Computed values

Within r²SCAN, orthorhombic Ag2CaBaSeTeF2 (Imm2) is found to have a formation energy referenced to the P4mm phases of Ba2Ag2SeTeF2 and Ca2Ag2SeTeF2 of 16.57 meV per atom.